Calculated properties

formula, case, theory, Hirshfeld charge on the As atom [e], Hirshfeld charge on the F atom [e], Hirshfeld spin population on the As atom, Hirshfeld spin population on the F atom
gaseous AsF⁺, "doublet, cation of: arsenic monofluoride", ωB97X-D3(BJ), 1.03, -0.03, 0.91, 0.09